Simulation summary

At the DFT-r2SCAN level, Ti6GaSn (Amm2) (no spin) shows a density of 5.76 g/cm³, a cohesive energy of 4.59 eV/atom and a states at Fermi level of 0.822 per eV per atom.
At the DFT-r2SCAN level, the (10-17) facet of LiNO3 (lithium nitrate) (R-3c, no. 167) shows a surface energy of 0.27 J/m2.
At the PBEsol, harmonic level, BaErAuSe3 (Cmcm, no. 63) shows a lowest optical phonon at Γ (negative if imaginary) by PBEsol of 5 cm⁻¹, a highest phonon at Γ without the LO shift by PBEsol of 186 cm⁻¹, a lowest phonon among the waves that double the cell (negative if imaginary) by PBEsol of -13 cm⁻¹, a most imaginary phonon (negative, or 0 if there is none) by PBEsol of -13 cm⁻¹ and a top of the phonon spectrum by PBEsol of 189 cm⁻¹.
According to DFT-r2SCAN, the MnFeCo2P2(102) surface (Pmc21, no. 26) has a surface energy of 1.73 J/m2.